Compound & Functional & Remark & Result \\
\hline
GeSbSe glass (atomic ratio Ge:Sb:Se = 9:30:61) & r²SCAN with HSE06's shift & a learned potential made the glass & refractive index at 1550 nm 3.093 \\
Ti–Si–O glass (30.3 at.% Ti, 3 at.% Si and 66.7 at.% O) & r²SCAN with HSE06's shift & a learned potential made the glass & computed Tauc gap 4.03 eV; refractive index at 633 nm 2.364 \\
SiTeS glass (atomic ratio Si:Te:S = 46:14:40) & r²SCAN with HSE06's shift & a learned potential made the glass; this method failed a lab check: Tauc gap, between like materials & computed Tauc gap 2.11 eV \\
GeTeS glass (atomic ratio Ge:Te:S = 15:55:30) & r²SCAN with HSE06's shift & a learned potential made the glass & refractive index at 1550 nm 3.736 \\
amorphous Hf74Al26 oxide & r²SCAN+rVV10 & a learned potential made the glass & density 8.257 g/cm³; Young's modulus 152 GPa; mean coordination of the cations 6.03; mean bond length 2.053 Å; formation energy -3.60 eV/atom \\
Sn–Zn–Hf–In–O glass (14.3 at.% Sn, 9.4 at.% Zn, 7.1 at.% Hf, 6.8 at.% In and 62.4 at.% O) & r²SCAN+rVV10 & a learned potential made the glass & density 7.096 g/cm³; Young's modulus 122 GPa; mean coordination of the cations 5.61; mean bond length 2.084 Å; formation energy -2.14 eV/atom \\
SiBN:H glass (34 at.% Si, 7 at.% B, 9 at.% N and 50 at.% H, mass density 1.886 g cm⁻³) & r²SCAN with HSE06's shift & a learned potential made the glass; this method failed a lab check: refractive index & refractive index at 633 nm 2.584 \\
amorphous Zr41Hf32Al27 oxide & DFT-r2SCAN & a learned potential made the glass & static dielectric constant 17.4 \\